DFT results

- HfAgZn(10-10) slab [P-62m, no. 189], d_slab = 6.7 Å: PBEsol surface energy 1.80 J/m2
- YNiO3 (yttrium nickelate) [Pnma, no. 62], (100) slab, d_slab = 11.0 Å: HSE06 (remark: doubtful: it includes the strain energy of another functional's geometry) surface energy 1.14 J/m2
- Cu8Se [I4/mmm], (100) surface, 15.6 Å film: HSE06 (remark: doubtful: it includes the strain energy of another functional's geometry) surface energy 1.01 J/m2
- MgTi2Mo [P4/mmm], (110) surface, 9.1 Å film: r2SCAN surface energy 1.90 J/m2
- ZrAg2 [I4/mmm], (100) surface, 5.3 Å film: PET-OMAD-S (machine-learned potential) surface energy 1.72 J/m2
- BaAu2SiSe4 [I222], (001) surface, 8.2 Å film: HSE06 surface energy 0.22 J/m2
- MnRhTe(110) slab [F-43m, no. 216], d_slab = 10.7 Å: PBEsol surface energy 1.07 J/m2
- V5Al(100) slab [Cmmm, no. 65], d_slab = 8.6 Å: PBEsol surface energy 2.62 J/m2
- Sc5PS4(001) slab [Immm, no. 71], d_slab = 9.1 Å: HSE06 (remark: doubtful: it includes the strain energy of another functional's geometry) surface energy 1.13 J/m2
- Ta6RhPt5 [Immm], (001) surface, 11.8 Å film: PBEsol surface energy 2.88 J/m2
- Ti3Nb(010) slab [Amm2, no. 38], d_slab = 7.9 Å: r2SCAN surface energy 1.93 J/m2
- MoPt3(110) slab [Pmmm, no. 47], d_slab = 9.0 Å: r2SCAN surface energy 1.90 J/m2
- MgFe4Sn6(100) slab [I-42m, no. 121], d_slab = 9.8 Å: PBEsol surface energy 1.22 J/m2
- MgYAu2(10-10) slab [P6_3/mmc, no. 194], d_slab = 4.0 Å: HSE06 (remark: doubtful: it includes the strain energy of another functional's geometry) surface energy 1.35 J/m2
- Sc3In2Te6(010) slab [C2/m, no. 12], d_slab = 12.3 Å: HSE06 (remark: doubtful: it includes the strain energy of another functional's geometry) surface energy 0.59 J/m2
- Mn2AuN [R-3m], (11-20) surface, 4.3 Å film: PBEsol+SOC (remark: doubtful) surface energy 1.80 J/m2
- PdAg8(110) slab [I4/mmm, no. 139], d_slab = 12.1 Å: LDA (remark: doubtful: it includes the strain energy of another functional's geometry) surface energy 1.43 J/m2
- Sc5Cu4Al(101) slab [P4/mmm, no. 123], d_slab = 12.6 Å: BEEF-vdW (remark: doubtful: it includes the strain energy of another functional's geometry) surface energy 1.60 J/m2
- Ba2Sr6Ca(100) slab [C2/m, no. 12], d_slab = 6.2 Å: r2SCAN surface energy 0.43 J/m2
- CaFeNiSi2 [I-4m2], (100) surface, 7.7 Å film: PET-OMat-S (machine-learned potential) surface energy 1.58 J/m2
- Ni3Cu7(010) slab [C2/m, no. 12], d_slab = 3.5 Å: HSE06 (remark: doubtful: it includes the strain energy of another functional's geometry) surface energy 1.68 J/m2
- HfAuAl(10-10) slab [P-62m, no. 189], d_slab = 17.5 Å: MACE-MPA-0 (machine-learned potential) surface energy 1.72 J/m2
- MgHfPtPd(110) slab [F-43m, no. 216], d_slab = 6.8 Å: r2SCAN surface energy 1.47 J/m2
- Ca2SnTe3 [P-3m1], (11-20) surface, 13.4 Å film: optB86b-vdW (remark: doubtful: it includes the strain energy of another functional's geometry) surface energy 0.65 J/m2